ferroelectric LiTaO3 in #161, at 15 GPa | PET-OMat-S (machine-learned potential) | directionally averaged lattice thermal conductivity κ_L at 300 K: 11.63 W/m-K | lattice contribution to the thermal conductivity normal to the c axis at 300 K: 10.13 W/m-K | κ_ph ∥ c at 300 K: 14.62 W/m-K | mean κ_lat of the monoisotopic crystal at T = 300 K: 11.66 W/m-K; vs observed: LiTaO3 (R3c) at ambient pressure: thermal conductivity 4.2 W/(m K) (single crystal); LiTaO3 (trigonal, R3c) at ambient pressure: thermal conductivity 4.4 W/(m K)